## (001)-oriented monoclinic HfO₂ after surface hydroxylation (7.6 × 10¹⁴ OH/cm² in bridging sites), C atom (in C2H5Zn; bonded to 3 H and C) of the adsorbed product of the step O-H* + ZnEt2 → O-ZnEt* + C2H6, surface coverage 0.95 nm⁻²
PBEsol ΔSCF on r²SCAN+rVV10 geometries results
remark: its lab check passed, but had no case like this; the product may have lower forms
C 1s core-level binding energy (CLBE, from the surface's pre-adsorption vacuum level, aligned to one measured peak): 289.35 eV

## Si(100)-(2×1):H with H–Si–Si–H dimers, C atom (in C2HCoO2; bonded to O and Co; one of 2 alike) of the adsorbed product of the step Si-H* + CoCp(CO)2 → Si-Co(CO)2* + CpH, surface coverage 0.85 nm⁻²
r²SCAN ΔSCF on r²SCAN+rVV10 geometries results
remark: its lab check passed, but had no case like this; the product may have lower forms; less sure, as electrons probably drifted into a level that the hole pulls down
C 1s core-level binding energy (CLBE, from the surface's pre-adsorption vacuum level, aligned to one measured peak): 290.87 eV

## hydroxyl-covered (0001) face of alpha-Al₂O₃ bearing 15.3 bridged OH groups per square nanometre, C atom (in a molecule with no bond to the surface; bonded to 3 H and C) of intact adsorbed BuOH, surface coverage 0.73 nm⁻²
PBEsol ΔSCF on r²SCAN+rVV10 geometries results
C 1s core-level binding energy (CLBE, from the surface's pre-adsorption vacuum level, aligned to one measured peak): 289.67 eV

## (101)-oriented α-cristobalite SiO₂ with a single-silanol surface concentration of 4.9 × 10¹⁴ cm⁻², C atom (in C2H7NOSb; bonded to 3 H and N; C-N 1.46 Å) of the adsorbed product of the step O-Sb(NMe2)2* + H2O → O-Sb(NMe2)(OH)* + HNMe2 (earlier: Sb(NMe2)3 binds at O-H and loses NMe2 as HNMe2), surface coverage 0.61 nm⁻²
PBEsol ΔSCF on r²SCAN+rVV10 geometries results
remark: its lab check passed, but had no case like this; the product may have lower forms; less sure, as electrons probably drifted into a level that the hole pulls down
C 1s core-level binding energy (CLBE, from the surface's pre-adsorption vacuum level, aligned to one measured peak): 291.47 eV